[DFT (r2SCAN)] PtNiSi2 in Pmn21, (100) surface, 3.5 Å film: work function Φ = 4.74 eV
[DFT (PBEsol)] Si3CSn2 (100) in Imm2, 11.2 Å thin film: average nearest-neighbor distance ⟨dNN⟩ = 2.141 Å, slab thickness d between the centres of the outermost atoms = 10.14 Å, minimum atomic pair distance r_min = 1.821 Å
[DFT (PBE)] In8AsP3Sb4 in P3m1: cell volume per atom = 31.7 A^3/atom
[hybrid DFT (HSE06)] Ge2Bi2Se5 in Cm: computed E_gap = 0.77 eV